DFT results

## Lu2TeS2 [Immm]
DFT (r2SCAN) results
ε(0): 13.9